HfOsP (P31m, #157)
functional: MS2
DOS within ~0.4 eV of EF: 0.450 states/eV per atom

Ba2Au4Ga3Sn (P-4m2)
functional: DFT (LDA)
DOS within ~0.4 eV of EF: 0.480 states/eV per atom

Al₄Ni₇Pt (Pm, #6)
functional: DFT-r2SCAN
DOS within ~0.4 eV of EF: 0.570 states/eV per atom
excess enthalpy over a mechanical mixture of Pnma Ni₂Al and Pnma Pt₂Al: -4.436 meV atom⁻¹

AuInNi₄Zn₂ (Cmmm, #65)
functional: DFT-PBEsol
DOS within ~0.4 eV of EF: 0.502 states/eV per atom

AlAu₄ (I4/m, #87), point defect Hᵢ⁰, cell size N_atoms = 25
functional: DFT-HSE06
DOS within ~0.4 eV of EF: 0.222 states/eV per atom

C₃Nb₂VW (R3m, #160), point defect Va_{V}⁰, cell size N_atoms = 28
functional: DFT-r2SCAN
DOS within ~0.4 eV of EF: 0.438 states/eV per atom

GaSn₂Zr₅ (C2/c, #15), point defect Vac_{Zr}⁰ (15-fold site), cell size N_atoms = 32
functional: DFT-HSE06
DOS within ~0.4 eV of EF: 0.672 states/eV per atom

Cu₃S₄Sb (P4̄3m, #215)
functional: OFR2
DOS within ~0.4 eV of EF: 0.354 states/eV per atom

C54 TiSi2 (Fddd), Ni substituting for Ti, 1 in 12
functional: r2SCAN+rVV10
DOS within ~0.4 eV of EF: 0.350 states/eV per atom

FeNi₃Pt (Cm, #8)
functional: WC
DOS within ~0.4 eV of EF: 1.218 states/eV per atom
spin polarization near EF: -59.44 %
largest atomic spin magnetic moment: 2.728 μB

InMn₄Nb (F4̄3m, #216), point defect Vac_{In}⁰, cell size N_atoms = 24
functional: DFT-PBEsol
DOS within ~0.4 eV of EF: 1.249 states/eV per atom
spin polarization near EF: 28.22 %
total spin magnetic moment of the cell: 8.937 μB
largest atomic spin magnetic moment: 1.141 μB

SrNi2Ge (P63/mmc), neutral Ge-on-Ni antisite, 32-atom cell
functional: DFT-r2SCAN
DOS within ~0.4 eV of EF: 0.557 states/eV per atom

O₇Ti₆ (C2/m, #12), point defect Se_{O} (site 3 of 4), 1 out of 14
functional: AM05+U
DOS within ~0.4 eV of EF: 0.390 states/eV per atom

AgTi₂ (I4/mmm, #139)
functional: DFT-r2SCAN
DOS within ~0.4 eV of EF: 0.718 states/eV per atom

Co₃CuTaTi (R3m, #160), point defect Sc_{Ti}, 1 out of 4
functional: BEEF-vdW
DOS within ~0.4 eV of EF: 1.337 states/eV per atom

Se₆VZr₂, 2D sheet
functional: DFT-r2SCAN
DOS within ~0.4 eV of EF: 0.336 states/eV per atom
spin polarization near EF: 72.50 %
largest atomic spin magnetic moment: 1.315 μB